DFT results

With r2SCAN+rVV10, we obtain for a surface Zn atom (bonded to 3 O, and to S of the adsorbate; 3.3 Å below the adsorbate-free surface's top heavy atom) beside reacted H2S (split into SH (on Zn) and H (on O)) on amorphous InGaZnO4 with 6.9 OH per nm² (coverage 0.86 per nm²) (remark: one small patch, and a learned potential made the glass; the surface is metastable, as it has a lower form; other products may be lower) a shortest Zn–O bond length of 1.91 angstrom, a largest bond length d(Zn–O) of 2.18 angstrom and a bond length between surface Zn and adsorbate S of 2.28 angstrom.
Calculations on the reaction Si-CH3 + H2O → Si-OH + CH4 of one molecule with one Si-CH3 bond in Si22C22O33H66 model of organosilicate glass (SiCOH) with a methyl-to-silicon ratio of 1 (for one representative 1.84 Å Si–C bond, attacked Si coordinated by 3 O and 1 C, leaving C by 3 H and 1 Si, at 111°, 111° and 111° to the breaking bond) with r2SCAN on r2SCAN+rVV10 geometries (remark: barely checked against measurements; the glass is a bond-switching model; probably about 0.2 eV too low, to judge by coupled cluster on molecules) yield a relative TS energy ΔETS (w.r.t. the gas-phase reactant and guest-free glass) of 1.94 eV and an energy barrier relative to the most stable pre-reaction complex at the bond of 2.35 eV.
Calculations on electron-impact dissociative attachment of SO2Cl2 gas forming SO2Cl and Cl⁻ with B2GP-PLYP-D3(BJ)//ωB97X-D3(BJ) (remark: not checked against measurements) yield a reaction threshold energy from thermochemistry at 0 K of -1.07 eV.
Calculations on the etch step (*O)2Si(OH)2 + HCl(g) → (*O)SiCl(OH)2 + *OH (HCl breaking the Si-O back bond) on hydroxylated α-quartz SiO2(0001) surface with a geminal silanol density of 9.7 OH/nm² (lateral cell area of 1.44 nm²) with transition-state theory on HSE06-D3(BJ)//r2SCAN+rVV10 (remark: r2SCAN+rVV10 missed its lab check on barriers) yield a log10 of the pseudo-first-order rate constant in s⁻¹ per free site, from the gas at 1 Torr and 25 °C of -25.2, a log10 of the pseudo-first-order rate constant in s⁻¹ per free site, from the gas at 1 Torr and 250 °C of -13.5, a log10 of the pseudo-first-order rate constant in s⁻¹ per free site, from the gas at 1 Torr and 600 °C of -7.1, a lg(k/s⁻¹) at 25 °C, reactant already adsorbed of -19.5 and a lg(k/s⁻¹) at 250 °C, reactant already adsorbed of -6.3.
Calculations on Ni/Si-terminated NiSi(111) with adsorbed Ni(CO)4 with optB88-vdW//rev-vdW-DF2 (remark: the same calculation in rev-vdW-DF2 missed its lab check; some starts fell apart, so it may be short-lived) yield a ΔE_ads (negative for stable adsorption) of -1.08 eV and a ΔE_form (ref. Ni(s), CH4(g), H2O(g), H2(g)) of 6.69 eV.
Calculations on gaseous In(OMe)3⁺ (doublet, cation of: trimethoxoindium) with ωB97X-D3(BJ) yield a distance from the In centre to the nearest ligand O atom of 1.910 angstrom, a longest In–O distance from the central atom to a ligand of 2.262 angstrom, a narrowest O–In–O angle of 92 ° and a largest O–In–O bond angle of 163 °.
Calculations on the reaction EtOH → C2H5O* + H* (by C-H scission; EtOH = ethanol) on clean Mo(110) (cell footprint 1.12 nm², gas pressure set to 10 Pa) with transition-state theory on rev-vdW-DF2//r2SCAN+rVV10 (remark: this method missed its lab check on sticking probabilities; assumes that the H is carried off; with estimated vibrations) yield a log10 of the net rate per site in s⁻¹ at 150 °C, ignoring competing reactions of 4.4, a log10 of the net rate per site in s⁻¹ at 250 °C, ignoring competing reactions of 3.9, a log10 of the net rate per site in s⁻¹ at 350 °C, ignoring competing reactions of 3.4 and a log10 of the net rate per site in s⁻¹ at 450 °C, ignoring competing reactions of 3.1.
Calculations on the reaction ScBr* → Sc* + Br* on Al/Sc-terminated Al3Sc(111) precovered with 13.8 Al per nm² (simulation cell of 1.16 nm² in the surface plane) with harmonic transition-state theory on r2SCAN+rVV10//rev-vdW-DF2 (remark: the same calculation in rev-vdW-DF2 missed its lab check on clean surfaces' barriers) yield a log10 of the rate constant of the forward reaction in s⁻¹ at 200 °C of -2.8, a log10 of the rate constant of the forward reaction in s⁻¹ at 300 °C of -0.2, a log10 of the rate constant of the forward reaction in s⁻¹ at 400 °C of 1.7 and a log10 of the reverse rate coefficient in s⁻¹ per surface site at 300 °C, for unit coverages of the reacting species of 11.1.